Calculated properties

Q: What does DFT (r2SCAN) give for N4NbTi4 (C2/m)?
A: The ΔEf is -1.63 eV per atom.

Task: estimate the PBE0 result for Na4SnO4 (P-1).
Answer: ΔEf -1.57 eV per atom

Task: estimate the DFT (r2SCAN) result for Pt6ScZr (P63/mmc).
Answer: ΔEf -1.10 eV per atom

Task: estimate the DFT (r2SCAN) result for Ca3Ga4O9 (Cmm2).
Answer: ΔEf -2.57 eV per atom